Compound, Functional, Nearest-neighbor Ni distance at the lowest-energy site [Å], "Adatom height at the lowest-energy site, relative to the outermost atom of the clean surface [Å]", Bader charge at the preferred adsorption site [e], "abs(ms) of the adatom from Hirshfeld partitioning, lowest-energy adsorption site [Bohr magnetons]", Relative energy of the hcp site with respect to the fcc site [eV]
"Ru/Ni(111) (single adatom, 1.5% biaxial tensile strain)", RPBE, 2.35, 1.78, 0.03, 2.42, -0.041